[r2SCAN+SOC] PdCuSn [I4/mmm, tetragonal], (001) surface plane, 20.3 Å thick (remark: doubtful): N(E) within ~0.2 eV of EF = 0.428 states/eV per atom